With DFT-PBEsol, we obtain for wurtzite MgTe (-1% biaxial strain parallel to (11-20)) a strain perpendicular to the (11-20) plane of 1.132 %. With DFT (LDA), we obtain for Al2GaInS6 (R3, No. 146) (+1.2% biaxial strain parallel to (11-20)) a strain perpendicular to the (11-20) plane of -0.965 %. With DFT-PBE, we obtain for hexagonal O2SY2 (+2% biaxial strain parallel to (11-20)) a strain perpendicular to the (11-20) plane of -1.506 %. With DFT-PBEsol, we obtain for BInSb2 (P3m1, No. 156) (+1.6% biaxial strain parallel to (11-20)) a strain perpendicular to the (11-20) plane of -1.687 %.